Simulation summary

crystal, case, method, remark, result
β-Si3N4(0001) with 6.0 NH2 and 6.0 NH per nm², "surface N atom (bonded to H and Si, and to Si of the adsorbate; donating an H bond to N; level with the adsorbate-free surface's top heavy atom) beside the adsorbed product of the step N-H* + N-SiH3* → (N)2SiH2* + H2 (earlier: SiH3(NiPr2) binds at N-H and loses NiPr2 as HNiPr2), coverage 0.67 per nm²", PBEsol ΔSCF on r2SCAN+rVV10 geometries, "its lab check passed, but had no case like this; the product may have lower forms", "core-level N 1s binding energy (from the vacuum level of the adsorbate-free surface, calibrated to one measured line) 401.21 eV; core-level N 1s binding-energy shift (relative to the substrate's own line) 0.66 eV"
α-cristobalite SiO2(101) slab with single (Q3) silanols at a coverage of 4.9 nm⁻², "N atom (in C16H42N4Zr; bonded to H, 2 C and Zr) of reacted Zr(NEt2)4 (turned into C16H42N4Zr (with H2 from the slab, on O)), adsorbed at a surface density of 0.61 × 10¹⁴ per cm²", PBEsol ΔSCF on r2SCAN+rVV10 geometries, "its lab check passed, but had no case like this; other products may be lower", "core-level N 1s binding energy (from the vacuum level of the adsorbate-free surface, calibrated to one measured line) 405.65 eV"